BaPtIn6 in P4/mmm
functional: r2SCAN+rVV10
formation energy from the elements: -0.53 eV atom⁻¹

lizardite-1T (Mg3Si2O5(OH)4)
functional: DD-r2SCANH
excess of the smallest direct bandgap over the fundamental bandgap at the DD-r2SCANH level: 0.00 eV

AlGeO3 in P-31m, (0001) surface
functional: r2SCAN+rVV10
semilocal EA: 2.34 eV
ionization potential (semilocal DFT): 6.51 eV

triclinic Ni9O10(10-3) surface in P-1, no. 2
functional: r2SCAN
energy of adsorption of COOH (r²SCAN meta-GGA): -0.58 eV
energy of adsorption of HCOO (r²SCAN meta-GGA): -1.18 eV
r2SCAN adsorption energy difference (COOH minus HCOO): 0.6 eV

orthorhombic NbSi in Cmcm, no. 63
functional: PBEsol
mean atomic volume: 15.1 Å³ per atom

monoclinic Er2PdGa3 in Cm, no. 8
functional: r2SCAN
calculated density: 9.31 g/cm³
E_compound − E_competing phases: 25 meV/atom
total density of states (TDOS) at E_F: 0.39 per eV per atom

orthorhombic Li3Ca2SbO6 in Fddd, no. 70
functional: HSE06
formation energy from the elements: -2.24 eV atom⁻¹

hexagonal Nb2AlB6 in P6/mmm, no. 191
functional: r2SCAN
calculated density: 5.73 g/cm³
E_compound − E_competing phases: 64 meV/atom
E_coh per atom: 6.45 eV atom⁻¹
total density of states (TDOS) at E_F: 0.23 per eV per atom

tetragonal NiFeGaO4 in P4122, no. 91
functional: r2SCAN
maximum on-site magnetic moment: 3.90 μB
net magnetization: 0.00 T
FM stabilisation energy against the most favourable competing order: -5 meV per magnetic atom

rhombohedral Sc5Zr3N8 in R-3m, no. 166
functional: r2SCAN
rigidity modulus: 175 GPa
Young's modulus: 420 GPa

Ba2CaO3 in P-3m1, interstitial Al
functional: r2SCAN
remark: may include the filling of a band
binding energy of a single interstitial Al atom: -0.84 eV
insertion voltage V_ins (one Al atom added): -0.28 V

monoclinic Dy2O3 in C2/m, interstitial C
functional: the study of a defect (r2SCAN, against HSE06's band edges)
E_f(defect) at E_F = (E_V + E_C)/2 for the most favorable chemical potentials: 4.34 eV
ΔE_f of the interstitial (E_F at mid-gap, μ of the pure element): 4.34 eV

monoclinic Zr2Ti2N3 in C2/m, no. 12
functional: r2SCAN
calculated density: 6.17 g/cm³
E_compound − E_competing phases: -18 meV/atom
E_coh per atom: 6.77 eV atom⁻¹
total density of states (TDOS) at E_F: 0.47 per eV per atom

orthorhombic Ra2La2O5 in Cmce, no. 64
functional: HSE06
calculated energy band gap: 4.52 eV

Ca3Pt4ZnAl6 in Immm
functional: r2SCAN
calculated energy band gap: 0.00 eV

vacancy-ordered double perovskite Tl2ZrCl6 in Fm-3m
functional: r2SCAN+rVV10
formation energy from the elements: -1.82 eV atom⁻¹